First-principles data

Formula, Symmetry, Method, Elastic modulus c11 [GPa], Elastic modulus c12 [GPa], Elastic modulus c13 [GPa], Elastic modulus c33 [GPa], Elastic modulus c44 [GPa], Elastic modulus c14 [GPa]
BaCd2P2, P-3m1, r2SCAN+rVV10, 112, 33.5, 33.7, 103, 32.7, 5.8